Simulation summary

compound & symmetry & case & functional & result \\
\hline
ZnPd$_6$Zr & P4/mmm & (100) surface plane & BEEF-vdW, on RPBE's structures & adsorption energy ΔE$_{ads}$ of CO calculated with the BEEF-vdW functional -1.45 eV \\
InZnNd & P6$_3$/mmc & (11$\bar{2}$4) surface plane & r2SCAN meta-GGA & surface energy γ 1.0 J/m^2 \\
VSCl & Pmmn & (001) surface & r²SCAN+D4 & E$_{vac}$ − E$_{VBM}$ 6.3 eV \\
Be$_2$Nb$_3$B$_2$ & Immm & - & r2SCAN meta-GGA & G-modulus 181 GPa; modulus of elasticity 427 GPa \\